Computed values

Within HSE06, a neutral missing Ag atom (v(Ag)) in AgRb2AsS4 [P-1, no. 2] (cell size N_atoms = 32) is found to have a calculated largest energy gap near the Fermi level of 2.630 eV and a calculated HOMO-LUMO energy gap ΔE_HL of 0.000 eV.
Within HSE06, TlCs2As [P21/m, no. 11] is found to have a calculated largest energy gap near the Fermi level of 0.404 eV and a calculated HOMO-LUMO energy gap ΔE_HL of 0.404 eV.
Within r2SCAN, a neutral missing In atom (v(In)) (site 2 of 2) in In2Li2SiS6 [Cc, no. 9] (cell size N_atoms = 44) is found to have a calculated largest energy gap near the Fermi level of 1.921 eV and a calculated HOMO-LUMO energy gap ΔE_HL of 0.379 eV. Measurements on undoped In2Li2SiS6 (Cc) find a band gap of 3.61 eV.
Within HSE06, a neutral missing Te atom (v(Te)) (next to 3 Hf) in a sheet of PtHf2Se4Te2 (cell size N_atoms = 27) (remark: doubtful) is found to have a calculated largest energy gap near the Fermi level of 0.691 eV and a calculated HOMO-LUMO energy gap ΔE_HL of 0.691 eV.
Within M05, Sr2H3B5O11 [C2, no. 5] is found to have a calculated largest energy gap near the Fermi level of 8.412 eV and a calculated HOMO-LUMO energy gap ΔE_HL of 8.412 eV.
Within r²SCANh, Se substituting for S in BSF [P21/m] (1 in 16) is found to have a calculated largest energy gap near the Fermi level of 3.837 eV and a calculated HOMO-LUMO energy gap ΔE_HL of 3.837 eV.
Within HSE06, a neutral F interstitial (F(i)) in VMg5O6 [C2/m, no. 12] (cell size N_atoms = 36) (remark: doubtful) is found to have a calculated largest energy gap near the Fermi level of 1.618 eV.
A neutral N self-interstitial (N(i)) in CdCsN3O6 [R3, no. 146] (cell size N_atoms = 33) was studied in HSE06, where its calculated largest energy gap near the Fermi level equals 2.228 eV, its calculated HOMO-LUMO energy gap ΔE_HL equals 1.916 eV, its net μ_spin per cell equals 1 Bohr magnetons and its highest spin magnetic moment among all atomic sites equals 0.228 Bohr magnetons.